B4 magnesium monoxide, in the ZnO lattice by GW (G0W0 from PBE) -> calculated band gap Eg 5.89 eV; vs expt.: unstrained MgO (Fm-3m): band gap = 7.77 eV
InAlS₃ (No. 161) by PBE0@PBE -> calculated band gap Eg 3.33 eV
hafnium germanate (HfGeO₄) (No. 65), in the HfSnO₄ lattice by GW (G0W0 from PBE) -> calculated band gap Eg 1.73 eV
zirconium(IV) telluride (ZrTe₂) (No. 164) by LDA+SOC -> calculated band gap Eg 0.00 eV
Al₃GaSe₆ (No. 146) by PBE0@PBE -> calculated band gap Eg 2.13 eV
Fe3Pd (P-6m2) by DFT (PBE) -> calculated band gap Eg 0.00 eV
RbKCuBr₄ (No. 119) by HSE06 hybrid DFT -> calculated band gap Eg 1.82 eV
TiSn₂SiO₈ (No. 156) by DFT (PBEsol) -> calculated band gap Eg 3.04 eV
MnZn₃ (No. 123), (100) plane strained biaxially by +2.25% by DFT (PBE) -> calculated band gap Eg 0.00 eV
TiTaC2 (P2/m), +0.75% uniaxial strain along [001] by r2SCAN meta-GGA -> calculated band gap Eg 0.00 eV
IrCoSi₂ (No. 31), in the IrPtSi₂ lattice by WC -> calculated band gap Eg 0.00 eV
Sr3HfZr2O9 (P4/mmm), +2% uniaxial strain along [001], other dimensions held by HSE06@PBE -> calculated band gap Eg 5.18 eV
Zn₄S₃Te (No. 8), (001) plane strained biaxially by -3% by HSE06@PBE -> calculated band gap Eg 1.63 eV
CuPt-ordered InGaSb₂ by AM05 -> calculated band gap Eg 0.00 eV; vs expt.: Ga0.5In0.5Sb (alloy, F-43m): band gap = 0.43 eV
MoOS (No. 216), strained +3.6% in shear between [001] and [110] by PBE0@PBE -> calculated band gap Eg 2.64 eV
SrMnF₄ (No. 140) by HSE06 hybrid DFT -> calculated band gap Eg 4.80 eV
Ba₈Sb₄OH₂ (No. 139), (001) plane strained biaxially by +1.2% by DFT (PBEsol) -> calculated band gap Eg 0.54 eV
BaTiTe₃ (No. 6) by DFT (PBEsol) -> calculated band gap Eg 0.00 eV
HfTiO4 (I-4m2) by GW (G0W0 from PBEsol) -> calculated band gap Eg 4.12 eV; vs expt.: HfTiO4 (orthorhombic, Pbcn): optical gap = 3.42 eV (film, as deposited, indirect allowed transition, XPS Hf:Ti 0.48:0.52, optical absorption)
ZrTi6N7 (C2/m), -1.6% biaxial strain in the (001) plane by DFT (PBEsol) -> calculated band gap Eg 0.00 eV
moly disulfide (MoS₂), two-dimensional structure, in the MoSe₂ lattice by HSE06 hybrid DFT -> calculated band gap Eg 1.50 eV
SiSn (No. 187) by HSE06@PBE -> calculated band gap Eg 0.48 eV
C54 titanium disilicide, +1% uniaxial strain parallel to [001] by DFT (PBE) -> calculated band gap Eg 0.00 eV; vs expt.: unstrained TiSi2 (face-centred orthorhombic, Fddd): band gap = 0 eV (a metal, no gap)
wurtzite boron nitride, (112̄0) plane strained biaxially by +1.6% by DFT (PBEsol) -> calculated band gap Eg 4.90 eV; vs expt.: unstrained BN (hexagonal, P63/mmc): band gap = 5.96 eV (indirect)